Formula & Space group & Method & Optical absorption per unit volume of a small spherical particle in water between 400 and 700 nm [μm²/μm³] & Optical absorption per unit volume of a small spherical particle in water between 700 and 1350 nm [μm²/μm³] \\
\hline
Zr$_2$CP & #166 & r2SCAN & 12 & 9.0 \\